We ran DFT (LDA) on FeRh2Al3 (P4/mmm, no. 123) (+3.6% shear strain between [100] and [001]) and found that its density of states within about 0.2 eV of the Fermi energy is 0.539 states/eV per atom. We ran DFT-PBEsol on Nb2Mn3Al (P4/mmm, no. 123) and found that its density of states within about 0.2 eV of the Fermi energy is 1.012 states/eV per atom, its spin polarization P close to the Fermi level is -74.68 % and its highest spin moment of any atom is 0.797 Bohr magnetons.